Computed values

[r2SCANh] cubic double perovskite NbScPb2O6: energy of formation = -2.5 eV per atom
[PBEsol, harmonic] BaTaPN4 in I-4: lowest optical phonon at Γ (negative if imaginary) by PBEsol = 35 cm⁻¹, highest phonon at Γ without the LO shift by PBEsol = 1136 cm⁻¹, lowest phonon among the waves that double the cell (negative if imaginary) by PBEsol = -56 cm⁻¹, most imaginary phonon (negative, or 0 if there is none) by PBEsol = -56 cm⁻¹, top of the phonon spectrum by PBEsol = 1174 cm⁻¹
[r2SCAN+rVV10] AlScSe3 in #160: net moment = 0.0 μB per atom
[DFT (r2SCAN)] InTi2C in #194: net moment = 0.0 μB per atom
[DFT (PBE)] SbB3O6 in #1: density = 1.34 g/cm³, energy above competing phases = 25 meV/atom, cohesive energy = 6.12 eV/atom
[DFT (r2SCAN)] AlPtRh4Mn2B2 in #127, substrate: TiN(001): strain at the best simple match to TiN(001) = 3.5 %, smallest cell that fits TiN(001) within 2% = 90 Å²
[DFT (r2SCAN)] TlLiO2 in #92: density = 7.08 g/cm³, energy above competing phases = 41 meV/atom, cohesive energy = 3.57 eV/atom
[DFT (r2SCAN)] Pt4LaB in #191: net moment = 0.0 μB per atom
[r2SCAN+U] Li2CuCo2O6 in C2/m: net moment = 0.0 μB per atom
[hybrid DFT (HSE06)] Pt4Se3Cl2 in #119: computed band gap = 1.4 eV
[hybrid DFT (HSE06)] trirutile WTaLiO6: computed least direct gap = 4.57 eV, density = 7.63 g/cm³, energy above competing phases = 13 meV/atom
[DFT (PBE)] Eu3SiO5 in I4/mcm: largest atomic moment = 6.80 μB, magnetisation = 1.92 T, size of the spin polarisation at Fermi level = 100 %, lead of parallel spins over the best other order = 9 meV per magnetic atom [expt.: Eu3SiO5 (P4/ncc): saturation moment per atom 2.23 μB (0 K)]
[DFT (r2SCAN)] AlZn2CuTe4 in #31: net moment = 0.0 μB per atom
[DFT (r2SCAN)] Mg2TaO6B in #63: computed least direct gap = 3.72 eV
[r2SCAN+rVV10] TaGaO4 in #7: volume = 10 Å³ per atom
[DFT (r2SCAN)] ThC7 in #12: volume = 11 Å³ per atom